Co3Ge4Si3 [Im-3m], (111) surface, no spin; DFT (r2SCAN); surface energy σ 1.00 J/m²
monoclinic GeB2As4O11(201) surface [C2]; DFT (r2SCAN) (remark: perhaps lowered by a distortion); surface energy σ 0.38 J/m²
monoclinic Pt3Tl2Sb2O12(023) surface [C2/m]; r2SCAN+rVV10; surface energy σ 1.06 J/m²
tetragonal lithium rhodium palladium antimonide LiRhPdSb(112) surface [P4/nmm]; DFT (r2SCAN); surface energy σ 0.97 J/m²
cubic cobalt antimonide CoSb3(100) surface [Im-3], treated as non-magnetic; DFT (r2SCAN); surface energy σ 0.89 J/m²
trigonal PtSeS(0001) surface [P3m1]; r2SCAN+rVV10; surface energy σ 0.23 J/m²
CdNiO3 [R-3], (10-17) surface, no spin; r2SCAN+U; surface energy σ 1.27 J/m²
orthorhombic strontium lutetium oxide SrLu2O4(001) surface [Cmcm]; DFT (r2SCAN); surface energy σ 1.25 J/m²
monoclinic RbSbS2(11-2) surface [C2/c]; r2SCAN+rVV10; surface energy σ 0.29 J/m²
orthorhombic intermetallic Hf2Ta6MoSn3(101) surface [Cccm]; DFT (r2SCAN); surface energy σ 1.85 J/m²
monoclinic Cd3Se2S(010) surface [Cc]; r2SCAN+rVV10; surface energy σ 0.52 J/m²
monoclinic calcium lanthanum tantalum oxide Ca2LaTaO6(100) surface [P21]; DFT (r2SCAN); surface energy σ 1.16 J/m²
monoclinic bismuth tantalum oxide BiTaO4(100) surface [C2/c]; DFT (r2SCAN); surface energy σ 0.76 J/m²
monoclinic indium aluminum antimonide InAl5Sb6(001) surface [Cm]; r2SCAN+rVV10; surface energy σ 0.61 J/m²
rhombohedral ordered Co2Sn3Te1.5S1.5(01-12) surface [R-3], treated as non-magnetic; DFT (r2SCAN) (remark: may be polar); surface energy σ 0.85 J/m²
wurtzite LaN(10-10) surface; DFT (r2SCAN); surface energy σ 0.83 J/m²